Computed values

The B step (close-packed, with a triangular microfacet) on the (111) surface of Al (Fm-3m) (unreconstructed, one layer high) was studied in RPBE on rescaled PBEsol geometries (remark: the same calculation in r2SCAN+rVV10 missed its lab check; not converged with the slab's thickness or the k-mesh; not resolved from 1), where its ratio of step energies (this one's per length to that of the A step (close-packed, with a square microfacet)) equals 1.04.

The step along [1-10] on the (110) surface of Mo (Im-3m) (unreconstructed, one layer high) was studied in LDA on rescaled PBEsol geometries (remark: the same calculation in r2SCAN+rVV10 missed its lab check), where its ratio of this step's formation energy per unit length to that of the step along [1$\bar{1}$1] equals 1.11 and its step formation energy β per unit length extrapolated to infinite terrace width from 4.7–14.1 Å wide terraces equals 189.9 meV/Å.

The A-type step on the (111) surface of Ir (Fm$\bar{3}$m) (unreconstructed, one layer high) was studied in r²SCAN+rVV10 on rescaled PBEsol geometries (remark: this method missed its lab check), where its ratio of this step's formation energy per length to that of the close-packed B-type step with a triangular microfacet equals 1.14 and its step formation energy β per unit length extrapolated to infinite terrace width from 6.3–13.3 Å wide terraces equals 265.7 meV/Å.